{"compound": "La₆SbP₂Te₃", "space_group": "C2/m", "method": "r²SCAN+rVV10", "real permittivity ε′ at 633 nm": 7.5, "imaginary part of the relative permittivity at 633 nm": 3.1}
{"compound": "In₄Ag₂PtBa", "space_group": "R3̄m", "method": "r2SCAN", "Ba 5d contribution to N(EF) in states per eV per Ba atom": 0.55, "Pt 5d contribution to N(EF) in states per eV per Pt atom": 0.23, "Ag 4d contribution to N(EF) in states per eV per Ag atom": 0.056, "In 5s contribution to N(EF) in states per eV per In atom": 0.057, "In 5p contribution to N(EF) in states per eV per In atom": 0.41}
{"compound": "Cu₂Ni₅La₄", "space_group": "P2/m", "method": "r2SCAN", "average QTAIM atomic volume of La [Å^3]": 22.2, "average QTAIM atomic volume of Ni [Å^3]": 18.1, "average QTAIM atomic volume of Cu [Å^3]": 18.9}
{"compound": "CaAgSbTe3", "space_group": "P21/m", "method": "r²SCAN+rVV10 shifted to the HSE06 gap", "theoretical offset of the absorption onset above the band gap [eV]": 0.24, "direct optical absorption onset E_onset at 10 μm⁻¹ [eV]": 1.71, "direct absorption coefficient at 589 nm [per μm]": 25, "ideal solar cell efficiency for a 0.5 μm thick absorber with direct absorption only [%]": 26.3}
{"compound": "ZnTl₂I₄", "space_group": "P2₁", "method": "r²SCAN+rVV10", "mean Bader effective charge QB of Tl [e]": 0.62, "mean Bader effective charge QB of Zn [e]": 0.80, "mean Bader effective charge QB of I [e]": -0.51}
{"compound": "MgTiRhGa", "space_group": "F-43m", "method": "r2SCAN", "compression modulus [GPa]": 142}
{"compound": "SnInLiCl₄", "space_group": "P2₁/m", "method": "r²SCAN+rVV10", "zz component of the Li electric-field-gradient tensor in its principal axis system [×10²¹ V/m²]": -0.087, "asymmetry parameter of the electric field gradient at Li": 0.13, "Li quadrupolar coupling magnitude [MHz]": 0.085, "highest NQR transition frequency for Li [MHz]": 0.042, "zz component of the In electric-field-gradient tensor in its principal axis system [×10²¹ V/m²]": -7.63, "asymmetry parameter of the electric field gradient at In": 0.27}
{"compound": "ordered Mg₀.₅Hg₀.₂₅Zn₀.₂₅Se", "space_group": "I4̄2m", "method": "r²SCAN+SOC", "spin-orbit split-off energy [eV]": 0.34, "spin-orbit-induced spin splitting in the valence band [meV]": 1, "coefficient α of the SOC-induced valence-band spin splitting [eV Å]": 0.11, "magnitude of the conduction-band spin splitting [meV]": 0.00}